Crystal  Symmetry  System  Functional  Remark  Result  experimental value
BiSbTe3  -  sheet  PBEsol+D3(BJ)  -  ionization potential 4.98 eV  -
rocksalt common salt  -  -  GW (G0W0@PBE)  -  computed band gap 8.22 eV  band gap = 8.8 eV (single crystal, approximate, from Wannier-Mott exciton series limit)
NaH  Fm-3m  -  PBEsol  -  mean electronic relative permittivity 3.261  -
BrC2Sc3  P-3m1  -  PBEsol  without LO-TO splitting  top optical phonon 604 cm⁻¹  -
GeN8Si4Sn  Pm  -1.2% [100] uniaxial strain  GFN1-xTB (tight binding)  -  volume 11.7 Å³ per atom  -
Cs2PbO3  Cmc21  at 4 GPa  PBEsol+D3  -  volume 20.1 Å³ per atom  -
Pb2HfNbO6  P4/mmm  P4/mmm order with 33% unlike pairs  optB88-vdW  -  density of states within about 0.4 eV of the Fermi level 0.341 states/eV per atom  -
titanium(IV) oxide  P4_2/nmc  -  PBEsol  -  lowest optical phonon at the zone centre (negative if imaginary) -102.0 cm⁻¹  -